r2SCAN+rVV10 run on V/N co-substituted anatase TiO₂ with 1 V on the Ti sublattice and 1 N on the O sublattice per 16 f.u., configuration: lowest-energy found, stress: none, space group: Pm (remark: not checked against measurements) finished: effective coordination number of V = 4.5, largest displacement of V from its ideal site = 0.26 Å, largest displacement of O from its ideal site = 0.07 Å, largest displacement of N from its ideal site = 0.14 Å